compound & symmetry & method & remark & energy of formation [eV/atom] \\
\hline
Mg$_2$CaBN$_3$ & P6$_3$/mmc & DFT (LDA) & doubtful: it includes the strain energy of another functional's geometry & -1.05 \\